Relaxed structures from a DFT study of (CH3)3CNH2 adsorbed on Ru(0001) precovered with 5.9 CH3 per nm²

They can include metastable forms and reference structures, such as a clean host or a free molecule. Learned potentials proposed many of the starting structures, and made any amorphous part.

A slab (C10H29NRu64), relaxed in rev-vdW-DF2 with the first 32 atoms held:
104
Lattice="10.8425 0 0 -5.4212 9.3898 0 0 0 25" pbc="T T F"
Ru 0 1.565 6
Ru 2.711 1.565 6
Ru 5.421 1.565 6
Ru 8.132 1.565 6
Ru -1.355 3.912 6
Ru 1.355 3.912 6
Ru 4.066 3.912 6
Ru 6.777 3.912 6
Ru -2.711 6.26 6
Ru 0 6.26 6
Ru 2.711 6.26 6
Ru 5.421 6.26 6
Ru -4.066 8.607 6
Ru -1.355 8.607 6
Ru 1.355 8.607 6
Ru 4.066 8.607 6
Ru 1.355 0.783 8.138
Ru 4.066 0.783 8.138
Ru 6.777 0.783 8.138
Ru 9.487 0.783 8.138
Ru 0 3.13 8.138
Ru 2.711 3.13 8.138
Ru 5.421 3.13 8.138
Ru 8.132 3.13 8.138
Ru -1.355 5.477 8.138
Ru 1.355 5.477 8.138
Ru 4.066 5.477 8.138
Ru 6.777 5.477 8.138
Ru -2.711 7.825 8.138
Ru 0 7.825 8.138
Ru 2.711 7.825 8.138
Ru 5.421 7.825 8.138
Ru -2.704 6.253 10.25
Ru 0.009 1.558 10.271
Ru 2.701 1.564 10.271
Ru 5.439 1.576 10.271
Ru 8.137 1.564 10.278
Ru -1.347 3.906 10.286
Ru 1.358 3.905 10.277
Ru 4.079 3.903 10.267
Ru 6.787 3.903 10.271
Ru 0.015 6.239 10.265
Ru 5.434 6.248 10.26
Ru 2.701 6.252 10.263
Ru -4.053 8.624 10.256
Ru -1.357 8.599 10.257
Ru 1.358 8.601 10.255
Ru 4.071 8.622 10.262
Ru 4.091 0.74 12.296
Ru 6.754 0.743 12.331
Ru 9.498 0.806 12.321
Ru 0 3.114 12.32
Ru 2.743 3.149 12.347
Ru -1.379 5.495 12.337
Ru 4.072 5.535 12.309
Ru 6.799 5.488 12.331
Ru -2.722 7.779 12.321
Ru 0.002 7.849 12.307
Ru 2.759 7.829 12.319
Ru 5.395 7.819 12.303
Ru 1.368 0.772 12.39
Ru 5.356 3.147 12.362
Ru 8.139 3.09 12.407
Ru 1.333 5.478 12.386
C 4.125 7.111 14.049
C -2.773 6.332 14.079
C -0.006 9.261 14.063
H 3.145 3.126 14.322
C 4.29 3.167 14.264
H 3.248 7.684 14.45
H 4.516 0.36 14.497
H 6.308 0.419 14.462
C 1.525 0.704 14.543
C 1.222 5.597 14.535
H -1.901 5.801 14.527
H 7.132 5.86 14.484
H 4.065 6.098 14.507
H -2.77 7.366 14.507
H 5.03 7.61 14.481
H 0.042 8.24 14.515
H 9.475 0.859 14.626
H 6.89 2.58 14.669
N 7.815 3.029 14.658
H 4.534 4.086 14.822
H 2.506 0.339 14.888
H 4.578 2.301 14.881
H -0.383 3.238 14.915
H 7.62 4.015 14.868
H 0.183 5.561 14.886
H 1.66 6.534 14.909
H 0.755 0.04 14.963
H 1.375 1.713 14.957
H 1.762 4.752 14.992
H 8.009 0.403 15.552
C 8.927 1.008 15.581
C 8.631 2.485 15.802
C -0.917 3.28 15.881
H -1.114 4.338 16.118
H 9.567 0.627 16.39
H -0.257 2.875 16.662
H 6.865 2.101 17.034
C 7.812 2.663 17.089
H 7.576 3.725 17.261
H 8.375 2.295 17.959

A slab (C10H29NRu64), relaxed in rev-vdW-DF2 with the first 32 atoms held:
104
Lattice="10.8425 0 0 -5.4212 9.3898 0 0 0 25" pbc="T T F"
Ru 0 1.565 6
Ru 2.711 1.565 6
Ru 5.421 1.565 6
Ru 8.132 1.565 6
Ru -1.355 3.912 6
Ru 1.355 3.912 6
Ru 4.066 3.912 6
Ru 6.777 3.912 6
Ru -2.711 6.26 6
Ru 0 6.26 6
Ru 2.711 6.26 6
Ru 5.421 6.26 6
Ru -4.066 8.607 6
Ru -1.355 8.607 6
Ru 1.355 8.607 6
Ru 4.066 8.607 6
Ru 1.355 0.783 8.138
Ru 4.066 0.783 8.138
Ru 6.777 0.783 8.138
Ru 9.487 0.783 8.138
Ru 0 3.13 8.138
Ru 2.711 3.13 8.138
Ru 5.421 3.13 8.138
Ru 8.132 3.13 8.138
Ru -1.355 5.477 8.138
Ru 1.355 5.477 8.138
Ru 4.066 5.477 8.138
Ru 6.777 5.477 8.138
Ru -2.711 7.825 8.138
Ru 0 7.825 8.138
Ru 2.711 7.825 8.138
Ru 5.421 7.825 8.138
Ru 2.717 1.56 10.247
Ru 4.062 3.911 10.238
Ru 1.366 8.607 10.248
Ru 0.003 1.557 10.294
Ru 5.431 1.553 10.26
Ru 8.151 1.551 10.287
Ru -1.347 3.903 10.266
Ru 1.358 3.915 10.275
Ru 6.785 3.923 10.262
Ru -2.718 6.252 10.266
Ru 0.02 6.254 10.264
Ru 2.702 6.253 10.26
Ru 5.447 6.25 10.265
Ru -4.069 8.61 10.257
Ru -1.343 8.608 10.263
Ru 4.071 8.619 10.282
Ru 1.396 0.799 12.338
Ru 4.048 0.798 12.334
Ru 6.76 0.812 12.33
Ru -0.007 3.13 12.318
Ru 2.712 3.093 12.33
Ru 5.45 3.115 12.3
Ru 8.109 3.116 12.329
Ru -1.347 5.514 12.323
Ru 4.067 5.508 12.303
Ru -2.673 7.809 12.321
Ru -0.025 7.82 12.324
Ru 2.729 7.797 12.323
Ru 5.393 7.798 12.324
Ru 9.52 0.795 12.439
Ru 1.352 5.434 12.388
Ru 6.788 5.476 12.401
C 4.022 6.973 14.01
C -1.337 7.128 14.038
C 2.86 1.588 14.07
C 6.612 2.331 14.052
H 5.697 2.874 14.419
H 4.032 5.926 14.415
H 3.083 7.423 14.434
H 1.992 1.063 14.517
H 3.774 1.062 14.465
H 6.537 1.31 14.507
H 2.883 2.616 14.509
H 7.47 2.883 14.509
C 1.319 5.299 14.536
H -1.334 6.098 14.47
H 4.9 7.488 14.463
H -0.434 7.65 14.456
H -2.225 7.653 14.476
C 6.8 5.49 14.555
N 9.255 0.709 14.727
H 8.452 1.341 14.768
H 0.391 2.478 14.81
H 2.181 4.735 14.928
H 0.402 4.819 14.902
H 7.697 4.979 14.941
H 1.354 6.32 14.948
H 6.806 6.519 14.946
H 3.43 9.165 14.855
H 5.913 4.977 14.958
H -4.593 9.122 15.187
H -0.972 3.171 15.715
C -0.171 2.415 15.758
C 10.082 1.024 15.946
C -5.115 9.335 16.132
H 5.276 8.393 16.483
H 0.504 2.678 16.586
H 1.046 0.262 16.882
H 8.363 1.792 17.063
C 9.146 1.024 17.165
H 8.659 0.043 17.287
H 9.712 1.237 18.084

A slab (C10H29NRu64), relaxed in rev-vdW-DF2 with the first 32 atoms held:
104
Lattice="10.8425 0 0 -5.4212 9.3898 0 0 0 25" pbc="T T F"
Ru 0 1.565 6
Ru 2.711 1.565 6
Ru 5.421 1.565 6
Ru 8.132 1.565 6
Ru -1.355 3.912 6
Ru 1.355 3.912 6
Ru 4.066 3.912 6
Ru 6.777 3.912 6
Ru -2.711 6.26 6
Ru 0 6.26 6
Ru 2.711 6.26 6
Ru 5.421 6.26 6
Ru -4.066 8.607 6
Ru -1.355 8.607 6
Ru 1.355 8.607 6
Ru 4.066 8.607 6
Ru 1.355 0.783 8.138
Ru 4.066 0.783 8.138
Ru 6.777 0.783 8.138
Ru 9.487 0.783 8.138
Ru 0 3.13 8.138
Ru 2.711 3.13 8.138
Ru 5.421 3.13 8.138
Ru 8.132 3.13 8.138
Ru -1.355 5.477 8.138
Ru 1.355 5.477 8.138
Ru 4.066 5.477 8.138
Ru 6.777 5.477 8.138
Ru -2.711 7.825 8.138
Ru 0 7.825 8.138
Ru 2.711 7.825 8.138
Ru 5.421 7.825 8.138
Ru -2.704 6.253 10.25
Ru 0.009 1.558 10.271
Ru 2.701 1.564 10.271
Ru 5.439 1.576 10.271
Ru 8.137 1.564 10.278
Ru -1.347 3.906 10.287
Ru 1.358 3.905 10.277
Ru 4.079 3.903 10.267
Ru 6.787 3.903 10.271
Ru 0.015 6.239 10.266
Ru 5.434 6.248 10.26
Ru 2.701 6.252 10.263
Ru -4.054 8.624 10.256
Ru -1.357 8.599 10.257
Ru 1.357 8.602 10.255
Ru 4.071 8.622 10.261
Ru 4.091 0.741 12.296
Ru 6.754 0.742 12.331
Ru 9.498 0.806 12.32
Ru -0.001 3.113 12.32
Ru 2.743 3.149 12.346
Ru -1.38 5.495 12.338
Ru 4.072 5.534 12.309
Ru 6.799 5.488 12.331
Ru -2.723 7.779 12.32
Ru 0.002 7.849 12.307
Ru 2.759 7.83 12.319
Ru 5.395 7.82 12.303
Ru 1.367 0.772 12.39
Ru 5.355 3.147 12.363
Ru 8.138 3.09 12.408
Ru 1.333 5.478 12.386
C 4.125 7.114 14.049
C -2.776 6.335 14.079
C -0.007 9.26 14.063
H 3.144 3.128 14.323
C 4.288 3.169 14.264
H 4.513 0.359 14.493
H 6.306 0.414 14.472
C 1.523 0.708 14.543
C 1.224 5.593 14.536
H -1.904 5.807 14.529
H 7.129 5.865 14.486
H 4.067 6.1 14.506
H -2.775 7.371 14.503
H 5.031 7.612 14.48
H 3.249 7.685 14.45
H 0.037 8.236 14.511
H 9.471 0.863 14.636
H 6.887 2.572 14.669
N 7.809 3.027 14.659
H 4.533 4.089 14.82
H 2.509 0.357 14.888
H 4.577 2.304 14.883
H -0.397 3.256 14.92
H 7.604 4.011 14.866
H 0.185 5.561 14.888
H 1.667 6.527 14.91
H 0.762 0.032 14.963
H 1.357 1.715 14.956
H 1.762 4.746 14.991
H 8.01 0.405 15.568
C 8.925 1.013 15.591
C 8.624 2.49 15.808
C -0.929 3.292 15.889
H -1.129 4.347 16.13
H 9.569 0.637 16.4
H -0.264 2.886 16.665
H 6.854 2.103 17.034
C 7.798 2.668 17.092
H 7.558 3.73 17.261
H 8.36 2.304 17.965

A slab (C10H29NRu64), relaxed in rev-vdW-DF2 with the first 32 atoms held:
104
Lattice="10.8425 0 0 -5.4212 9.3898 0 0 0 25" pbc="T T F"
Ru 0 1.565 6
Ru 2.711 1.565 6
Ru 5.421 1.565 6
Ru 8.132 1.565 6
Ru -1.355 3.912 6
Ru 1.355 3.912 6
Ru 4.066 3.912 6
Ru 6.777 3.912 6
Ru -2.711 6.26 6
Ru 0 6.26 6
Ru 2.711 6.26 6
Ru 5.421 6.26 6
Ru -4.066 8.607 6
Ru -1.355 8.607 6
Ru 1.355 8.607 6
Ru 4.066 8.607 6
Ru 1.355 0.783 8.138
Ru 4.066 0.783 8.138
Ru 6.777 0.783 8.138
Ru 9.487 0.783 8.138
Ru 0 3.13 8.138
Ru 2.711 3.13 8.138
Ru 5.421 3.13 8.138
Ru 8.132 3.13 8.138
Ru -1.355 5.477 8.138
Ru 1.355 5.477 8.138
Ru 4.066 5.477 8.138
Ru 6.777 5.477 8.138
Ru -2.711 7.825 8.138
Ru 0 7.825 8.138
Ru 2.711 7.825 8.138
Ru 5.421 7.825 8.138
Ru 2.726 1.557 10.249
Ru 4.07 3.911 10.241
Ru -0.003 1.556 10.273
Ru 5.421 1.556 10.259
Ru 8.143 1.565 10.306
Ru -1.355 3.901 10.283
Ru 1.357 3.916 10.256
Ru 6.808 3.897 10.278
Ru 0.011 6.231 10.272
Ru -2.705 6.254 10.263
Ru 2.697 6.259 10.254
Ru 5.428 6.28 10.259
Ru -4.072 8.598 10.254
Ru -1.364 8.621 10.265
Ru 1.366 8.611 10.274
Ru 4.078 8.606 10.291
Ru 1.382 0.817 12.316
Ru 6.746 0.788 12.347
Ru 9.495 0.773 12.334
Ru 0.049 3.117 12.334
Ru 2.697 3.112 12.316
Ru 5.413 3.179 12.298
Ru -1.361 5.509 12.339
Ru 4.094 5.46 12.29
Ru 6.749 5.463 12.313
Ru -2.688 7.806 12.324
Ru -0.049 7.793 12.283
Ru 2.708 7.795 12.346
Ru 4.141 0.808 12.366
Ru 8.168 3.113 12.424
Ru 1.406 5.528 12.378
Ru 5.45 7.857 12.392
C 1.502 2.338 14.04
C 5.325 4.739 14.035
C -1.47 7.024 14.055
H 6.291 0.615 14.348
C 5.166 0.824 14.28
C 1.925 6.453 14.275
H 2.438 7.476 14.341
H 2.415 2.873 14.431
H 4.456 5.328 14.42
H 6.214 5.299 14.43
H 1.544 1.31 14.482
H 0.632 2.863 14.49
H -1.478 5.98 14.464
H -2.37 7.541 14.481
H -0.585 7.524 14.496
C 5.541 7.95 14.548
H 5.275 3.764 14.563
H 9.885 1.378 14.693
H 7.008 2.56 14.697
N 7.87 3.117 14.692
H 4.996 1.768 14.823
H 7.57 4.085 14.845
H 2.595 5.781 14.834
H 4.741 0.011 14.89
H 1.012 6.595 14.871
H 6.318 7.268 14.93
H -5.062 8.954 14.921
H 4.574 7.648 14.98
H -0.581 4.061 15.274
H 8.528 0.57 15.51
C 9.297 1.349 15.63
C 8.666 2.708 15.9
C -1.146 3.802 16.181
H 9.966 1.051 16.451
H -1.644 4.719 16.538
H 6.94 1.825 16.911
H -0.438 3.478 16.958
C 7.701 2.6 17.092
H 7.188 3.558 17.273
H 8.251 2.33 18.006

A slab (C10H29NRu64), relaxed in rev-vdW-DF2 with the first 32 atoms held:
104
Lattice="10.8425 0 0 -5.4212 9.3898 0 0 0 25" pbc="T T F"
Ru 0 1.565 6
Ru 2.711 1.565 6
Ru 5.421 1.565 6
Ru 8.132 1.565 6
Ru -1.355 3.912 6
Ru 1.355 3.912 6
Ru 4.066 3.912 6
Ru 6.777 3.912 6
Ru -2.711 6.26 6
Ru 0 6.26 6
Ru 2.711 6.26 6
Ru 5.421 6.26 6
Ru -4.066 8.607 6
Ru -1.355 8.607 6
Ru 1.355 8.607 6
Ru 4.066 8.607 6
Ru 1.355 0.783 8.138
Ru 4.066 0.783 8.138
Ru 6.777 0.783 8.138
Ru 9.487 0.783 8.138
Ru 0 3.13 8.138
Ru 2.711 3.13 8.138
Ru 5.421 3.13 8.138
Ru 8.132 3.13 8.138
Ru -1.355 5.477 8.138
Ru 1.355 5.477 8.138
Ru 4.066 5.477 8.138
Ru 6.777 5.477 8.138
Ru -2.711 7.825 8.138
Ru 0 7.825 8.138
Ru 2.711 7.825 8.138
Ru 5.421 7.825 8.138
Ru 1.369 3.911 10.249
Ru 6.79 3.906 10.246
Ru 0.014 1.552 10.286
Ru 2.706 1.562 10.275
Ru 5.424 1.564 10.257
Ru 8.136 1.573 10.26
Ru -1.364 3.915 10.273
Ru 4.072 3.897 10.269
Ru -2.687 6.256 10.27
Ru 0.003 6.252 10.263
Ru 2.716 6.272 10.26
Ru 5.425 6.267 10.269
Ru -4.052 8.604 10.28
Ru -1.369 8.6 10.264
Ru 1.381 8.602 10.262
Ru 4.076 8.604 10.267
Ru 4.089 0.772 12.326
Ru 6.729 0.756 12.313
Ru 9.449 0.795 12.336
Ru 2.698 3.143 12.342
Ru 0.042 3.166 12.308
Ru 5.438 3.167 12.332
Ru 1.368 5.443 12.318
Ru 4.109 5.463 12.316
Ru 6.756 5.469 12.321
Ru -2.732 7.807 12.322
Ru 5.439 7.827 12.313
Ru -0.002 7.856 12.303
Ru 1.362 0.742 12.412
Ru 8.168 3.065 12.366
Ru -1.356 5.49 12.39
Ru 2.715 7.793 12.382
C 5.421 0.076 14.032
C 1.491 3.993 14.079
C 5.431 4.67 14.06
C 8.782 2.13 14.236
H 9.18 1.057 14.312
H 4.522 0.647 14.401
H 6.301 0.582 14.497
H 2.43 3.543 14.5
H 5.448 3.617 14.459
H 1.486 5.047 14.457
H 4.535 5.158 14.516
H 6.326 5.178 14.497
C -1.42 5.595 14.545
C 2.551 7.576 14.522
H -0.06 8.453 14.489
H 0.632 3.5 14.575
N 1.324 0.88 14.68
H 5.675 7.766 14.662
H 0.489 1.463 14.806
H 2.126 1.507 14.822
H 7.851 2.078 14.827
H -1.341 2.752 14.79
H 1.596 7.121 14.825
H -2.596 8.071 14.791
H -2.451 5.665 14.923
H -0.858 6.459 14.931
H 3.363 6.962 14.935
H -0.971 4.688 14.973
H 2.603 8.575 14.983
C 5.583 8.313 15.625
H 4.623 8.844 15.628
C -2.776 8.507 15.793
C -4.092 9.266 15.805
H -1.927 9.159 16.045
H 5.568 7.566 16.434
H -2.802 7.682 16.519
C 1.173 0.651 17.123
H 0.218 1.2 17.146
H 1.994 1.375 17.253
H -4.232 9.351 17.979
